First-principles data

TaV2C2 [C2] / r2SCAN / net moment: 0.00 μB/atom
Cu2HfRuS5 [P1], no spin / r2SCAN+rVV10 / volume: 17.6 Å³/atom
Sc2NbO5 [P2_1/c, monoclinic] / r2SCAN / net moment: 0.00 μB/atom
ZnSbCl7 [Fddd, orthorhombic] / r2SCAN+rVV10 / energy of formation: -1.08 eV/atom
RuV2O5 [P1, triclinic] / r2SCAN+U / net moment: 0.38 μB/atom
CoIr2O4 [Fd-3m, cubic] / r2SCAN+U / volume: 11.5 Å³/atom
WS4 [P2_1, monoclinic] / r2SCAN+rVV10 / net moment: 0.00 μB/atom
Cd5MnO4(OH)7F2 [P3m1, trigonal] / derived from G0W0@HSE06 / widening of HSE06's gap by G0W0: 2.04 eV